DFT results

## Sr2Ag3InSn4 (space group P-4m2)
r2SCAN results
nearest neighbours (Ag–Sn): 2.70 Å
nearest neighbours (In–Sn): 2.90 Å
nearest neighbours (Sr–Ag): 3.51 Å